First-principles data

At the DFT-PBE level, Fe-site Ru (Ru_Fe) in Ti₂MnFe [P4/mmm, no. 123] (under +1.5% of biaxial strain in the (001) plane, 1 in 8) shows a DOS near EF (about ±0.4 eV) of 0.727 states/eV per atom, a spin polarisation in the vicinity of the Fermi level of -36.42 %, a cell spin magnetic moment of 4.466 Bohr magnetons and a largest single-site spin moment (m_max) of 0.836 Bohr magnetons.
According to DFT-PBEsol, Zr substituting for Hf in HfCrFe2 [P4/mmm] (25% Zr) has a DOS near EF (about ±0.4 eV) of 1.216 states/eV per atom.
At the AM05 level, Sb substituting for Sn (site 2 of 2) in Sn4Bi2Se7 [C2/m] (12.5% Sb) shows a DOS near EF (about ±0.4 eV) of 0.175 states/eV per atom.
At the DFT-PBE level, a substitutional Ag dopant (Ag_In) in bcc indium metal (1 in 32) (remark: doubtful) shows a DOS near EF (about ±0.4 eV) of 0.477 states/eV per atom.